DFT results

At the HSE06 level, an Al–F defect pair (Al_Ga–F_i) in GaN (charge 0, spin 1/2, about Cs symmetry, nucleus: Ga with 4 N at 1.96 to 1.97 Å, 2.56 Å from the atom with the most spin) (remark: this charge is never the stable one; the isotropic part lacks core polarization) shows a Fermi contact term for ⁶⁹Ga of -54.0 MHz and a dipolar hyperfine coupling T(⁶⁹Ga) (A∥ = A_iso + 2T) of 1.50 MHz.